PBE run on cubic calcium zirconium hexafluoride finished: net moment = 0.0 μB per atom
r2SCAN+U run on Ag2Mn3O8 (R3m) finished: net moment = 0.5 μB per atom
HSE06 run on PbTa2O6 (P-31m) finished: net moment = 0.0 μB per atom
r2SCAN+U+rVV10 run on Rb2LiMnCl6 (I4/mmm) finished: net moment = 0.4 μB per atom
r2SCAN run on Zr5ZnSb3 (P6_3/mcm) finished: net moment = 0.0 μB per atom
r2SCAN run on CsGeBr2F (Cm) finished: net moment = 0.0 μB per atom
HSEsol run on ordered Cs2SbI1.5Cl4.5 (P4mm) finished: net moment = 0.0 μB per atom
r2SCAN+rVV10 run on Ta4C2PS2 (P6_3/mmc) finished: net moment = 0.0 μB per atom
r2SCAN+rVV10 run on 1T-Nb2CS2 (P-3m1) finished: net moment = 0.0 μB per atom
r2SCAN run on Rb2DyCuSe3 (P6_3/mmc) (remark: 4f moments left out) finished: net moment = 0.0 μB per atom
r2SCAN+rVV10 run on TlBaI3 (Pnma) finished: net moment = 0.0 μB per atom
r2SCAN run on LiPdGaF6 (P-31c) finished: net moment = 0.0 μB per atom